Calculated properties

Compound; Symmetry; System; Theory; Remark; Result
tetragonal Ta-Nb-Cr compound Ta3NbCr2; No. 123; lattice fixed to that of Ta3NbMo2; r2SCAN meta-GGA; -; calculated band gap 0.0 eV
rhombohedral RbKBaSrBr6; No. 146; -; r2SCAN meta-GGA; -; "wavenumber of the lowest-lying optical phonon at the Brillouin zone centre (negative if imaginary) 40.34 cm-1; orientationally averaged electronic relative permittivity ε_r,∞ 2.566; zero-frequency electronic refractive index (directional average) 1.602; birefringence Δn (n_e − n_o) -0.008"
monoclinic Mg2Al3InO8 (magnesium aluminum indium oxide); No. 8; -; HSE06 hybrid DFT; -; calculated minimum direct band gap 5.294 eV
CsKGa2Pb2; P4mm; -; SevenNet-0 (machine-learned potential); -; atomic volume 37 Å^3/atom
Hf4IrAu; P4/mmm; +3% uniaxial strain along [001]; r2SCAN meta-GGA; doubtful; strain energy per atom 5.812 meV/atom
rhombohedral NiRhF6 (nickel rhodium fluoride); No. 148; lattice fixed to that of ZnRhF6; WC; -; magnetic moment per atom 0.4 μ_B/atom
YHBrI; P63mc; +2% uniaxial strain along [0001], other dimensions held; r2SCAN+D3(BJ); -; wavenumber of the lowest-lying optical phonon at the Brillouin zone centre (negative if imaginary) 13.44 cm-1
hexagonal TaNiGe (tantalum nickel germanide); No. 186; -; DFT (PBEsol); -; B_0 188 GPa
K2AlGaTe4; I-42m; -; BEEF-vdW; -; B_0 19 GPa
orthorhombic Ba2CoO3 (barium cobalt oxide); No. 71; -; HISS; -; max. atomic spin moment m_s 0.956 Bohr magnetons
Sc5Y3N8; P4mm; -; r2SCAN+D3(BJ)-ATM; -; orientationally averaged effective hole mass (harmonic average) 0.430 mₑ
SiF4; I-43m; -; PET-OMat-S+D3(BJ) (machine-learned potential); -; wavenumber of the lowest-lying optical phonon at the Brillouin zone centre (negative if imaginary) 104.7 cm-1
monoclinic lutetium pyrogermanate; No. 12; -; MACE-MPA-0 (machine-learned potential); -; "isotropic shear modulus μ (Hill approximation) 53.29 GPa; E_Hill 142.1 GPa; Poisson's ratio (Hill) 0.333; longitudinal sound velocity v_l (polycrystalline) 5.643 km s⁻¹; S-wave velocity of the polycrystalline material 2.824 km s⁻¹; elastic Debye temperature θ_D 394.0 K"
Cd2PbS2Te; P3m1; on the lattice of Cd2HgS2Te; DFT (PBEsol); -; calculated band gap 0.6 eV
cubic Ti4O (titanium oxide); No. 221; -; r2SCAN meta-GGA; without LO-TO splitting; top zone-centre optical mode 561 cm-1
tetragonal Pb2TaO4 (lead tantalum oxide); No. 139; at 2 GPa; TM; -; average DOS within approximately ±0.2 eV of the Fermi level 0.382 states/eV per atom